film of Pt (111) [Fm-3m] on CuAlS2 (101) [I-42d] / r2SCAN+rVV10 / shortest distance across 2.25 Å / interface dipole 0.582 eV
film of Ni3P (101) [I-4] on MgTiO3 (0001) [R-3] / r2SCAN+rVV10 / shortest distance across 1.94 Å / interface dipole 1.26 eV
film of MoO2 (100) [P42/mnm] on ScTaO4 (11-1) [P2/c], coincidence cell 2 / r2SCAN+rVV10 / shortest distance across 1.77 Å / interface dipole 0.764 eV
film of Au (111) [Fm-3m] on HfS3 (001) [P21/m], coincidence cell 2 / r2SCAN+rVV10 / shortest distance across 2.86 Å / interface dipole 0.530 eV